We ran LDA on NiSnH3 (space group Cmcm) and found that its DOS within ~0.2 eV of EF is 0.113 states/eV per atom. We ran PBE on RuNi2Si6 (space group I4/mmm, No. 139) and found that its E_f is -0.36 eV atom⁻¹. We ran PBE on SrCaMoO4 (space group I4mm, No. 107) and found that its D_calc is 4.950 g/cc, its mean nearest-neighbour (NN) spacing is 2.104 angstrom, its length of lattice vector a is 3.895 angstrom, its cell parameter along the c axis is 12.72 angstrom and its mean bond length between the Mo site and its 6 nearest neighbours is 2.006 angstrom. When ordered HTa0.5Nb0.5O3 (space group R3, No. 146) is calculated with PBEsol, the volume per atom is 8.9 Å3/atom.